{"formula": "adsorbate-free Si(100) with buckled Si-Si dimers in a p(2×2) arrangement", "case": "intact adsorbed SiH(NMe2)3, surface coverage 0.85 nm⁻²", "xc": "r2SCAN on r2SCAN+rVV10 geometries", "remark": "at best metastable, as a reacted form is lower", "vacuum level (VL) shift due to the adsorbate, referenced to the adsorbate-free surface [eV]": -2.20}
{"formula": "bare monoclinic ZrO2(-111)", "case": "reacted Si2Cl6 (split into Cl4Si2 (on O and Zr) and 2 × Cl (on Zr)), coverage 0.75 per nm²", "xc": "r2SCAN on r2SCAN+rVV10 geometries", "remark": "other products may be lower", "vacuum level (VL) shift due to the adsorbate, referenced to the adsorbate-free surface [eV]": 0.26}
{"formula": "bare α-Al₂O₃ (0001) substrate", "case": "reacted Si2Cl6 (split into Cl5Si2 (on Al and O) and Cl (on Al)), surface coverage 0.73 nm⁻²", "xc": "r2SCAN on r2SCAN+rVV10 geometries", "remark": "other products may be lower", "vacuum level (VL) shift due to the adsorbate, referenced to the adsorbate-free surface [eV]": 0.81}
{"formula": "β-Si3N4(0001) with 6.0 NH2 and 6.0 NH per nm²", "case": "adsorbed product of the step N-H* + HfBr4 → N-HfBr3* + HBr, coverage 0.67 per nm²", "xc": "r2SCAN on r2SCAN+rVV10 geometries", "remark": "the product may have lower forms", "vacuum level (VL) shift due to the adsorbate, referenced to the adsorbate-free surface [eV]": 1.87}
{"formula": "hydroxylated monoclinic HfO2(-111), with 2.3 terminal OH and 2.3 bridging OH per nm²", "case": "intact adsorbed HBr, coverage 0.76 per nm²", "xc": "r2SCAN on r2SCAN+rVV10 geometries", "remark": "at best metastable, as a reacted form is lower", "vacuum level (VL) shift due to the adsorbate, referenced to the adsorbate-free surface [eV]": 0.14}
{"formula": "hydroxylated α-cristobalite SiO₂(101) (single silanols, 4.9 OH/nm²)", "case": "adsorbed product of the step O-SiMe2(NMe2)* + H2O → O-SiMe(NMe2)(OH)* + CH4 (earlier: SiMe2(NMe2)2 binds at O-H and loses NMe2 as HNMe2), surface coverage 0.61 nm⁻²", "xc": "r2SCAN on r2SCAN+rVV10 geometries", "remark": "the product may have lower forms", "vacuum level (VL) shift due to the adsorbate, referenced to the adsorbate-free surface [eV]": -0.40}
{"formula": "clean (101̄0) surface of AlN", "case": "intact adsorbed SiF4, surface coverage 1.08 nm⁻²", "xc": "r2SCAN on r2SCAN+rVV10 geometries", "remark": "at best metastable, as a reacted form is lower", "vacuum level (VL) shift due to the adsorbate, referenced to the adsorbate-free surface [eV]": -0.62}